HSE06 on r²SCAN geometries predicts that an O atom (bonded to 2 Ga and 1 Zn; 3.94 Å from the defect) at an O vacancy holding one H (charge +1; as H on metal; the missing O was bonded to 2 In and 1 Ga; nearest metals Ga at 1.8 Å, In at 2.2 Å, In at 3.0 Å, Ga at 3.7 Å and Ga at 3.7 Å) in InGaZnO₄ in the amorphous phase (remark: such values missed their lab check; a learned potential made the glass) has a quadrupole coupling C_Q of ¹⁷O of 5.66 MHz.